Simulation summary

Sn<sub>2</sub>InAu<sub>3</sub> in I4/mmm by r2SCAN meta-GGA => reflectance at 450 nm 86 %, reflectance at 550 nm 86 %, reflectance at 633 nm 83 %, reflectance at 650 nm 82 %
NbTiMg in P4/nmm by r2SCAN meta-GGA => imaginary part of the dielectric constant due to interband transitions at 0.5 eV 52, imaginary part of the dielectric constant due to interband transitions at 0.75 eV 78, imaginary part of the dielectric constant due to interband transitions at 1 eV 57, imaginary part of the dielectric constant due to interband transitions at 1.25 eV 40, imaginary part of the dielectric constant due to interband transitions at 1.5 eV 37, imaginary part of the dielectric constant due to interband transitions at 2 eV 19
Rh<sub>7</sub>Mo in Fm-3m by r2SCAN meta-GGA => absorption cross section per unit volume of a small sphere in water from 400 to 700 nm 6.5 μm²/μm³, absorption cross section per unit volume of a small sphere in water from 700 to 1350 nm 1.5 μm²/μm³
CuPd<sub>5</sub>Ni<sub>4</sub> in P4/mmm by r2SCAN meta-GGA => main component V<sub>zz</sub> of the EFG tensor at Cu -0.79 ×10²¹ V/m², η of the EFG at Cu 0.00, absolute value of the nuclear quadrupole coupling constant of copper 4.18 MHz, Cu NQR frequency ν<sub>NQR</sub> (highest line) 2.09 MHz
DyGePd2 in No. 62 by r2SCAN meta-GGA => unscreened plasma energy of the conduction electrons 2.37 eV, lowest of the three principal unscreened plasma energies 1.95 eV, lowest plasmon excitation energy 13.37 eV, total solar absorptance of an opaque surface 46 %, visible light transmittance of a 10 nm film 23 %, energy width ΔE of the hyperbolic window 0.00 eV
Pd6Ga2Sb in P-62m by r2SCAN meta-GGA => 5s orbital population per Sb atom (occupied states) 1.5, mean energy of the filled antimony 5s states measured from the Fermi level -10.29 eV, 5p orbital population per Sb atom (occupied states) 3.2, mean energy of the filled antimony 5p states measured from the Fermi level -4.52 eV
Ni<sub>2</sub>Fe<sub>3</sub>SnP<sub>6</sub>O<sub>24</sub> in R3 by r²SCAN+U => mean Ni Bader volume 10.4 Å^3, mean Fe Bader volume 7.4 Å^3, mean Sn Bader volume 9.5 Å^3, mean P Bader volume 2.8 Å^3, mean O Bader volume 15.1 Å^3
AuRhHf in P4/nmm by r2SCAN meta-GGA (remark: metallic, and in good metals electrons carry most of the heat) => B/G 3.80, longitudinal wave speed c<sub>L</sub> 3.94 km s⁻¹, v<sub>t</sub> 1.74 km s⁻¹, average sound velocity 1.96 km s⁻¹, T<sub>Debye</sub> 226 K, glass limit of κ<sub>lat</sub> 0.62 W/(m·K)
Fe<sub>4</sub>Mn<sub>2</sub>Ge<sub>2</sub>C in Fmmm by r2SCAN meta-GGA => absolute value of the nuclear quadrupole coupling constant of germanium 17.5 MHz, Ge NQR frequency ν<sub>NQR</sub> (highest line) 2.83 MHz, main component V<sub>zz</sub> of the EFG tensor at C -0.29 ×10²¹ V/m², η of the EFG at C 0.68
Au<sub>2</sub>RhTi in P4/nmm by r2SCAN meta-GGA (remark: metallic, and in good metals electrons carry most of the heat) => B/G 3.24, longitudinal wave speed c<sub>L</sub> 4.19 km s⁻¹, v<sub>t</sub> 1.96 km s⁻¹, average sound velocity 2.21 km s⁻¹, T<sub>Debye</sub> 261 K, glass limit of κ<sub>lat</sub> 0.71 W/(m·K)
YLa<sub>3</sub>Ba<sub>3</sub>Se<sub>8</sub> in R-3m by r²SCAN+rVV10 => imaginary part of the dielectric constant due to interband transitions at 3 eV 0.38, imaginary part of the dielectric constant due to interband transitions at 5 eV 6.1
Be<sub>12</sub>Mn in I4/mmm by r2SCAN meta-GGA => bulk modulus B<sub>0</sub> 118 GPa